First-principles data

## eskolaite (chromium sesquioxide)
r2SCAN+U results
density: 5.20 g/cm³
energy above competing phases: -156 meV/atom
measured: density 5.22 g/cm³ (hexagonal, 298 K)

## Ti3ZnN (space group Cmcm)
isotropic Eliashberg theory in r2SCAN results
superconducting temperature by isotropic Eliashberg theory in r2SCAN, with any correction for spin-orbit coupling: 0.3 K

## CdRhBa(101) (space group Pnma)
r2SCAN results
surface energy: 0.54 J/m²

## weberite-type TaLa3O7
r2SCAN results
volume: 15.0 Å³ per atom